Simulation summary

[r²SCAN] ordered In₀.₅Ga₀.₅Y₂Sb₃ (Cm, No. 8): density = 5.017 g/cm³, mean distance to the nearest neighbour = 2.874 Å, lattice constant a = 15.54 Å, lattice constant b = 4.882 Å, lattice constant c = 11.08 Å, β of the conventional cell = 90.25 °
[r²SCAN] Al₅Ti₃ (Pmmm, No. 47): density = 3.651 g/cm³, mean distance to the nearest neighbour = 2.751 Å, lattice constant a = 3.897 Å, lattice constant b = 4.024 Å, lattice constant c = 8.077 Å, mean distance from the Al site to its 12 nearest neighbours = 2.818 Å